Computed values

formula, symmetry, case, method, result
Li4OsH6, R-3c, at 300 K, r²SCAN, 100 × τ_4ph⁻¹/τ_total⁻¹ for heat-carrying modes 20
NaLa(CO3)2, Pmc2_1, absolute temperature 300 K, r²SCAN, 100 × τ_4ph⁻¹/τ_total⁻¹ for heat-carrying modes 11; tunnelling contribution as a percentage of thermal conductivity 17
Sc2(SeO3)2(SeO4), P2_1/c, absolute temperature 300 K, r²SCAN, 100 × τ_4ph⁻¹/τ_total⁻¹ for heat-carrying modes 20; tunnelling contribution as a percentage of thermal conductivity 51
Na3Mg(CO3)2Cl, Fd-3, absolute temperature 300 K, r²SCAN, 100 × τ_4ph⁻¹/τ_total⁻¹ for heat-carrying modes 9
La2CrO6, C2/c, absolute temperature 300 K, r²SCAN, 100 × τ_4ph⁻¹/τ_total⁻¹ for heat-carrying modes 12; tunnelling contribution as a percentage of thermal conductivity 14
Zn4P6N12S, I-43m, absolute temperature 300 K, r²SCAN, 100 × τ_4ph⁻¹/τ_total⁻¹ for heat-carrying modes 4; tunnelling contribution as a percentage of thermal conductivity 1
Rb2Ni(H2P2O7)2·2H2O, P-1, at 300 K, r²SCAN+U, 100 × τ_4ph⁻¹/τ_total⁻¹ for heat-carrying modes 14; tunnelling contribution as a percentage of thermal conductivity 39
K2Cu3P4O12F4, P21/c, at 300 K, r²SCAN, 100 × τ_4ph⁻¹/τ_total⁻¹ for heat-carrying modes 12; tunnelling contribution as a percentage of thermal conductivity 41